DFT results

Formula  System  Method  Remark  Result
low-density amorphous InGaZnO₄ (5.24 g/cm³)  Zn atom (bonded to 5 O; 3.65 Å from the defect) at an O vacancy (charge 0; the missing O was bonded to 2 Ga and 2 Zn; nearest metals Ga at 1.5 Å, Ga at 1.6 Å, Zn at 2.5 Å, Zn at 3.3 Å and Zn at 3.6 Å)  r2SCAN  such values missed their lab check; a learned potential made the glass  ⁶⁷Zn NMR quadrupolar coupling parameter C_Q 8.6 MHz; asymmetry parameter η of the electric field gradient tensor 0.21
OH-terminated amorphous SiO₂ (4.1 OH nm⁻²)  etch step (*O)3SiF + HBr(g) → (*O)2SiBrF + *OH (HBr breaking the Si-O back bond), at the silicon atom that originally has one 1.56 Å Si-F bond and 1.61, 1.62 and 1.63 Å Si-O bonds, losing the 1.63 Å bond, 1.45 nm² per cell  HSE06-D3(BJ)//r²SCAN+rVV10 with a CCSD(T) cluster correction  not checked against measurements; one patch of a glass that a learned potential made; one site of one small amorphous model; the surface is metastable, as it has a lower form  E_ads of the reactant (negative if bound) -0.56 eV; reaction energy from separated reactants to product -0.77 eV
amorphous HfO2 with 6.7 OH per nm²  reaction [C5H7O2]* + HfCp2Cl2 → Cl* + [C5H7O2]Hf(C5H5)2Cl* (HfCp2Cl2 = dichlorobis(cyclopentadienyl)hafnium) at a full inhibitor layer of acetylacetone (enol) (bound by Hacac + OH* → C5H7O2* + H2O; 3.3 per nm²), 1.19 nm² cell, gas at 10 Pa  transition-state theory on r²SCAN+rVV10  not checked against measurements; from a constrained structure, not a true saddle; one patch of a glass that a learned potential made; the product can fall back, so it assumes a further step that takes 1 s; with estimated vibrations  log₁₀ of the net reaction rate per surface site (s⁻¹) at 150 °C, side reactions ignored -18.7; log₁₀ of the net reaction rate per surface site (s⁻¹) at 250 °C, side reactions ignored -15.3; log₁₀ of the net reaction rate per surface site (s⁻¹) at 350 °C, side reactions ignored -13.9
reaction Mo(CH2CHCH2)Cp(CO)2* + O* → Mo(CH2CCH2)Cp(CO)2* + OH* on Mo(321)  -  rev-vdW-DF2  this method puts whole depositions too far uphill  reaction energy with each species adsorbed separately 0.28 eV
H-covered Ru(0001) (θ = 1 ML, fcc sites)  O atom (in C3H2CoNO4; bonded to N, and to 2 Ru of the surface) of reacted Co(CO)3(NO) (turned into C3HCoNO4 (with H from the slab, on H and Ru)), adsorbed at a surface density of 0.99 × 10¹⁴ per cm²  r²SCAN+rVV10  other products may be lower  O–N bond length 1.41 Å; shortest O–Ru bond length to the surface 2.15 Å; d_max(O–Ru) to the surface 2.21 Å; z − z(top heavy atom of the adsorbate-free surface) 1.8 Å
AlAs  chlorine at an interstitial site  HSE06  a lower state may be missing; this method missed its lab check  (+/−) CTL above the VBM 1.09 eV; (+/−) CTL below the CBM 1.00 eV